Calculated properties

ZnTiGa2 [P4/mmm]; r²SCAN; density 7.068 g/cm³; mean distance to the nearest neighbour 2.749 Å; lattice constant a 3.929 Å; lattice constant c 3.846 Å; mean distance from the Zn site to its 12 nearest neighbours 2.759 Å